First-principles data

## zinc-blende boron nitride, S(i), in the lowest form on its migration path
HSE06 hybrid DFT results
remark: a rival form or path lies close; not checked against measurements
lowest principal value of the elastic dipole (positive if it expands the crystal) (charge +2, Fermi level at the valence band top): 40.1 eV
middle principal value of the elastic dipole (positive if it expands the crystal) (charge +2, Fermi level at the valence band top): 43.3 eV
highest principal value of the elastic dipole (positive if it expands the crystal) (charge +2, Fermi level at the valence band top): 66.1 eV

## zinc-blende ZnTe, Ti(Zn), in its lowest form at each charge
DD-r2SCAN results
remark: not checked against measurements
lowest principal value of the elastic dipole (positive if it expands the crystal) (charge +1, Fermi level at the valence band top): 3.8 eV
middle principal value of the elastic dipole (positive if it expands the crystal) (charge +1, Fermi level at the valence band top): 3.8 eV
highest principal value of the elastic dipole (positive if it expands the crystal) (charge +1, Fermi level at the valence band top): 4.7 eV

## alpha-aluminum(III) oxide, Cl(O)-Ge(Al) complex, in its lowest form at each charge
HSE06 hybrid DFT results
remark: the supercell may bias an open shell's anisotropy; not checked against measurements
lowest principal value of the elastic dipole (positive if it expands the crystal) (charge -1, Fermi level at the valence band top): 26.5 eV
middle principal value of the elastic dipole (positive if it expands the crystal) (charge -1, Fermi level at the valence band top): 44.8 eV
highest principal value of the elastic dipole (positive if it expands the crystal) (charge -1, Fermi level at the valence band top): 52.1 eV

## alpha-quartz silicon(IV) oxide (P3221), B(Si)-S(O) complex, in its lowest form at each charge
r2SCAN meta-GGA results
remark: not checked against measurements
lowest principal value of the elastic dipole (positive if it expands the crystal) (charge -1, Fermi level at the valence band top): -2.3 eV
middle principal value of the elastic dipole (positive if it expands the crystal) (charge -1, Fermi level at the valence band top): -1.2 eV
highest principal value of the elastic dipole (positive if it expands the crystal) (charge -1, Fermi level at the valence band top): 8.6 eV